Simulation summary

Compound & Space group & Case & Theory & Remark & Result \\
\hline
La4SnSe3 & I4/mmm & +0.8% [100] uniaxial strain & HISS & - & near-Fermi-level density of states (DOS, window half-width ≈ 0.2 eV) 0.332 states/eV per atom; strain-induced change in total energy 0.901 meV/atom; uniaxial stress σ (positive in tension) 1.195 GPa \\
Ba3Mg3SbAs2H3 & R3 & - & r2SCAN & - & crystal density 4.439 g/cm3; average nearest-neighbor distance ⟨dNN⟩ 2.296 angstrom; length of lattice vector a 7.938 angstrom; cell parameter along the c axis 15.62 angstrom; average bond length from As to its 3 closest atoms 2.632 angstrom; average bond length from Sb to its 3 closest atoms 2.807 angstrom \\
CdMg3Se2STe & Cm & - & PET-OMAD-S (machine-learned potential) & - & VRH shear modulus G 13.34 GPa; E_Hill 36.48 GPa; ν (Hill average) 0.367; longitudinal wave speed cL in a polycrystal 4.074 km/s; isotropic aggregate VS 1.867 km/s; Debye characteristic temperature from elastic data 208.1 K \\
LaNbSe4 & P2/c & - & TASK & doubtful & hole effective mass mh* harmonically averaged over directions 0.499 m_0 \\